Computed values

compound, symmetry, method, calculated band gap [eV]
Ag7 Au3, C2/m, r2SCAN meta-GGA, 0.00